- bare (111) facet of bixbyite-structured Y2O3, ligand transfer O* + NbCl5 → O-NbCl4* + Cl*, which hands Cl to a top Y atom (originally bonded to 5 O), 1.94 nm² cell: r²SCAN+rVV10 zero-point correction to the activation barrier (from the adsorbed state) 0.00 eV, zero-point correction to the transition-state energy (relative to the separated reactants) 0.01 eV, zero-point correction to the adsorption energy before reaction 0.01 eV
- Si2N2O (space group Cmc21), B on Si's site next to P on Si's site, charge -1, spin 1/2, about C1 symmetry, nucleus: O with 1 Si at 1.63 Å and 1 P at 1.65 Å, 1.65 Å from the atom with the most spin: DD-PBE0 on HSE06 geometries (remark: this charge is never the stable one) isotropic ¹⁷O hyperfine coupling a -128 MHz, axial ¹⁷O hyperfine coupling b (A∥ = a + 2b) -14.9 MHz, quadrupole coupling eQVzz/h of ¹⁷O -7.21 MHz, net spin on the atom (in its Voronoi cell) 0.111 electrons
- cubic In2O3, substitutional Sn impurity at the In site neighboring an In-site vacancy, on the In site with 6 O neighbours at a mean 2.18 Å and the In site with 6 O neighbours at a mean 2.19 Å, net spin 1 μB at charge +1 and 0 μB at charge 0: HSE06 (remark: one charge is never the lowest (negative U); a lower electronic state was found; such energies were too low in their lab check) vertical photoionization energy (electron release from charge 0) 2.13 eV
- an extra Ag atom in amorphous HfSiO4, charge 0, mean over cells' lowest sites: r²SCAN (remark: this method missed its lab check; a learned potential made the glass; an electronic state is unsure) distance from Ag to its nearest atom 2.47 Å